Simulation summary

HSE06 predicts that a neutral B interstitial in GaAlBAs3 (space group Cm) (36-atom cell) (remark: doubtful) has a net spin magnetic moment per cell of 0.500 Bohr magnetons and a largest atomic spin magnetic moment of 0.029 Bohr magnetons.